Calculated properties

Formula; Case; Method; Remark; Shortest distance from N to F [Å]; Mean change in the bond vectors far from the dopants [Å]
a free-standing (110) film of 6 cation layers cut from rutile (P42/mnm) TiO2; 2×1 cell, bare, doped with 1 N for O and 1 F for O per 38 Å² cell, dopants in the outermost cation layer; r²SCAN+rVV10; not checked against measurements; 5.50; 0.02